## low-density non-crystalline InGaZnO4 (mass density 5.53 g/cm³), O atom (bonded to 1 In, 1 Ga and 1 Zn; 1.94 Å from the defect) at interstitial H (charge -1; as a hydroxyl; nearest metals Ga at 2.4 Å, In at 2.8 Å, In at 2.8 Å, Ga at 2.9 Å and Zn at 2.9 Å)
HSE06 on r2SCAN geometries results
remark: such values missed their lab check; a learned potential made the glass; it may ionize in a larger cell; metals trap two of the electrons, and in HSE06 such forms are almost never as stable as charge +1; includes a lasting rearrangement of the glass
NQCC C_Q for ¹⁷O: 5.02 MHz